Task: estimate the r2SCAN+rVV10 result for Rb2Cu2USe4 (No. 12).
Answer: dNN(Cu–Se) 2.44 Å, dNN(U–Se) 2.82 Å and dNN(Rb–Se) 3.39 Å

Q: What does r2SCAN give for Sr2IrPt3Ge4 (No. 115)?
A: The dNN(Pt–Ge) is 2.53 Å, the dNN(Ir–Ge) is 2.54 Å and the dNN(Sr–Pt) is 3.27 Å.

Task: estimate the r2SCAN+rVV10 result for Sr6Bi2ON (No. 225).
Answer: dNN(Sr–N) 2.56 Å, dNN(Sr–O) 2.60 Å and dNN(Sr–Bi) 3.65 Å

Task: estimate the r2SCAN result for Li4ZrNbTe2O12 (No. 1).
Answer: dNN(Te–O) 1.90 Å, dNN(Nb–O) 1.91 Å, dNN(Li–O) 1.97 Å and dNN(Zr–O) 2.02 Å

Q: What does r2SCAN+rVV10 give for UHTeI (No. 160)?
A: The dNN(U–H) is 2.30 Å, the dNN(U–Te) is 3.06 Å and the dNN(H–I) is 3.11 Å.

Q: What does r2SCAN give for V2AuGa (P4/mmm)?
A: The dNN(Au–Ga) is 2.68 Å and the shortest V–V bond length is 2.68 Å.

Q: What does r2SCAN+rVV10 give for Pr7AlBr12 (No. 148)?
A: The dNN(Pr–Al) is 2.89 Å and the dNN(Pr–Br) is 2.98 Å.

Task: estimate the r2SCAN result for Pt5In (No. 65).
Answer: shortest Pt–Pt bond length 2.78 Å and dNN(Pt–In) 2.81 Å

Task: estimate the r2SCAN+rVV10 result for AcSiS3 (P21/c).
Answer: dNN(Si–S) 2.11 Å and dNN(Ac–S) 3.03 Å

Q: What does r2SCAN give for Y2MgCo9 (No. 160)?
A: The shortest Co–Co bond length is 2.38 Å, the dNN(Mg–Co) is 2.86 Å and the dNN(Y–Co) is 2.88 Å.

Task: estimate the r2SCAN+U result for Li2FePuO6 (R3).
Answer: dNN(Fe–O) 1.98 Å, dNN(Li–O) 2.00 Å and dNN(Pu–O) 2.00 Å

Task: estimate the r2SCAN result for Li2CaCu2As2 (No. 166).
Answer: dNN(Cu–As) 2.40 Å, dNN(Li–Cu) 2.65 Å and dNN(Ca–As) 3.11 Å

Q: What does r2SCAN give for La5Zn (No. 12)?
A: The dNN(La–Zn) is 3.18 Å and the shortest La–La bond length is 3.56 Å.

Q: What does r2SCAN+rVV10 give for Cs2BaSnO4 (No. 82)?
A: The dNN(Sn–O) is 1.97 Å, the dNN(Ba–O) is 2.51 Å and the dNN(Cs–O) is 2.91 Å.

Q: What does r2SCAN+rVV10 give for RhVTe4 (No. 10)?
A: The dNN(Rh–Te) is 2.65 Å and the dNN(V–Te) is 2.71 Å.

Q: What does r2SCAN give for K2NaGeF8 (P-1)?
A: The dNN(Ge–F) is 1.80 Å, the shortest F–F bond length is 1.94 Å, the dNN(Na–F) is 2.24 Å and the dNN(K–F) is 2.62 Å.

Task: estimate the r2SCAN+rVV10 result for C20H34N6NiO4 (No. 2).
Answer: dNN(N–H) 1.02 Å, dNN(H–C) 1.08 Å, dNN(C–O) 1.25 Å, shortest C–C bond length 1.39 Å, dNN(N–C) 1.43 Å and dNN(N–Ni) 2.06 Å

Q: What does r2SCAN give for Y2Ir5AlB2 (No. 127)?
A: The dNN(Ir–B) is 2.23 Å, the dNN(Ir–Al) is 2.69 Å and the dNN(Y–B) is 2.72 Å.

Task: estimate the r2SCAN result for VNiAl (No. 63).
Answer: dNN(Ni–Al) 2.48 Å and shortest V–V bond length 2.48 Å

Task: estimate the r2SCAN result for Cs3Nd2HoO6 (No. 12).
Answer: dNN(Ho–O) 2.32 Å, dNN(Nd–O) 2.43 Å and dNN(Cs–O) 3.07 Å

Q: What does r2SCAN give for La4ZnGe3 (Pmm2)?
A: The dNN(Zn–Ge) is 2.62 Å, the shortest Ge–Ge bond length is 2.69 Å, the dNN(La–Ge) is 3.18 Å and the dNN(La–Zn) is 3.21 Å.

Q: What does r2SCAN give for Sr2Pd5In3 (No. 72)?
A: The dNN(Pd–In) is 2.66 Å and the dNN(Sr–Pd) is 3.30 Å.

Q: What does r2SCAN give for zinc orthoarsenite (Zn3As2O6) (No. 14)?
A: The dNN(As–O) is 1.77 Å and the dNN(Zn–O) is 1.94 Å.

Task: estimate the r2SCAN result for LaIn5Al (No. 123).
Answer: dNN(In–Al) 2.90 Å, shortest In–In bond length 3.05 Å and dNN(La–In) 3.34 Å

Q: What does r2SCAN+rVV10 give for C4H3FN2O2 (No. 14)?
A: The dNN(H–N) is 1.03 Å, the dNN(C–H) is 1.08 Å, the dNN(C–O) is 1.23 Å and the dNN(C–F) is 1.34 Å.

Q: What does r2SCAN give for ScHfRhPt (No. 216)?
A: The dNN(Hf–Rh) is 2.83 Å, the dNN(Sc–Pt) is 2.83 Å and the dNN(Sc–Rh) is 2.83 Å.

Q: What does r2SCAN give for Bi2CuSbO6 (P21/c)?
A: The dNN(Cu–O) is 1.92 Å, the dNN(Sb–O) is 1.97 Å and the dNN(Bi–O) is 2.28 Å.

Task: estimate the r2SCAN+U+rVV10 result for Li2CaMoCl8 (P-1).
Answer: dNN(Li–Cl) 2.32 Å, dNN(Mo–Cl) 2.36 Å and dNN(Ca–Cl) 2.67 Å

Q: What does r2SCAN+rVV10 give for LaCoB (P4/nmm)?
A: The dNN(Co–B) is 2.00 Å and the dNN(La–B) is 2.94 Å.

Q: What does r2SCAN+U give for Rb2Pu2O7 (No. 14)?
A: The dNN(Pu–O) is 1.82 Å and the dNN(Rb–O) is 2.78 Å.

Q: What does r2SCAN+U give for LiTi2O4 (No. 12)?
A: The dNN(Ti–O) is 1.80 Å and the dNN(Li–O) is 2.00 Å.

Task: estimate the r2SCAN result for Y6PS5 (C2/m).
Answer: dNN(Y–P) 2.72 Å and dNN(Y–S) 2.77 Å